tetragonal (P42/nmc) HfO2 with B on 12.5% of the cation sites and compensating vacancies on 3.12% of the O sites, stress-free, one quasi-random Hf28B4O62 cell by r²SCAN+rVV10 (remark: the tetragonal cell is distorted, and is tetragonal only on average; the cell is held, and may deform if free) -> mean Born effective charge of B 2.87 e, mean Born effective charge of Hf 5.12 e, mean Born effective charge of O -2.50 e